Computed values

PBEsol gives CdS₂Zn (space group P4̄m2) a band gap temperature coefficient near 300 K at fixed lattice of -0.318 meV/K, a PBEsol high-frequency dielectric constant of 6.2, a total (electronic + ionic) dielectric constant calculated with PBEsol of 9.8 and a PBEsol mean polar optical phonon energy of 37 meV.